Compound	Space group	Case	Method	Remark	Principal ²⁷Al hyperfine value (smallest in size) [MHz]	Principal ²⁷Al hyperfine value (middle in size) [MHz]	Principal ²⁷Al hyperfine value (largest in size) [MHz]
alpha-Al2O3	R-3c	oxygen vacancy adjacent to a hydrogen interstitial, charge 0, spin 1/2, about C1 symmetry, nucleus: Al with 5 O at 1.85 to 2.07 Å, 2.72 Å from the atom with the most spin	HSE06 hybrid DFT	this charge is never the stable one; the isotropic part lacks core polarization	305	306	357
wurtzite AlN	P63mc	vacancy of Al, charge -2, spin 1/2, about Cs symmetry, nucleus: Al with 4 N at 1.80 to 1.93 Å, 3.76 Å from the atom with the most spin, mean of 4 alike	HSE06 hybrid DFT	the isotropic part lacks core polarization	-0.61	-1.56	-1.67